Rb2MoO4 (Pnma): theory against experiment

Density: experiment: 3.831 g/cm³ (II, orthorhombic, Pmcn setting, X-ray powder diffraction) | calculated: GGA-PBEsol 3.84 g/cm³; r²SCAN 3.84 g/cm³; r2SCAN+rVV10 3.99 g/cm³; HSE 3.63 g/cm³; r2SCAN+U 3.83 g/cm³